DFT results

NiAl$_{5}$ (C2/m, No. 12) / EAM (force field) / volume per atom 14.7 Å3/atom
C15 ZrV$_{2}$ / r2SCAN / heat of formation 0.08 eV/atom